Simulation summary

- CuInPt6 (P4/mmm), neutral Pt-on-In antisite defect (Pt_In), 32-site supercell, all Δμ = 0 relative to the elemental phases: r2SCAN defect formation energy 1.5 eV
- Ag5O6Pb2 (P-31m), neutral Ag-site vacancy (V_Ag) (6-fold site), 26-site supercell, all Δμ = 0 relative to the elemental phases: LDA (remark: doubtful: it includes the strain energy of another functional's geometry) defect formation energy 0.9 eV
- RaAg2SnSe4 (I222), neutral Se-on-Sn antisite, 32-atom cell, from the pure elements: PBEsol defect formation energy 2.2 eV
- Ga3In2P3S3 (Pm), neutral S-site vacancy (V_S) (2-fold site), 33-site supercell, all Δμ = 0 relative to the elemental phases: HSE06 (remark: doubtful: it includes the strain energy of another functional's geometry) defect formation energy 1.3 eV
- As3GaIn4P2 (P1), neutral As-site vacancy (V_As) (site 3 of 3), 30-site supercell, all Δμ = 0 relative to the elemental phases: PET-OMat-S (machine-learned potential) defect formation energy 2.2 eV
- AgCa2Ga3Pt4 (P-4m2), neutral Pt-site vacancy (V_Pt) (site 1 of 3), 30-site supercell, all Δμ = 0 relative to the elemental phases: r2SCAN+SOC defect formation energy 1.9 eV
- double perovskite GdO6RuSr2, neutral Sr-on-Gd antisite defect (Sr_Gd), 40-site supercell, all Δμ = 0 relative to the elemental phases: HSE06 (remark: not the ground state; doubtful: it includes the strain energy of another functional's geometry) defect formation energy 4.4 eV
- LaZn4 (Cmcm), neutral Zn-site vacancy (V_Zn) (site 1 of 3), in the zinc-rich limit, using a cell of 30 atoms: HSE06 (remark: doubtful: it includes the strain energy of another functional's geometry) defect formation energy 1.2 eV